First-principles data

formula & system & theory & remark & d(Rh–C) at the transition state for the bond being cleaved [Å] & ν$_{imag}$ of the transition state (magnitude, slab frozen) [1/cm] & Bader charge on the adsorbate in the transition state (net) [e] & ZPE correction to the forward barrier [eV] \\
\hline
reaction Rh(EtCp)(chd)* → Rh(chd)* + (EtCp)* on Rh(111) precovered with 7.6 CO per nm² & 1.57 nm² cell, chd: 1,3-cyclohexadiene & rev-vdW-DF2 & a lower path may have been missed; DFT didn't follow the whole path & 2.55 & 42 & 0.86 & 0.00 \\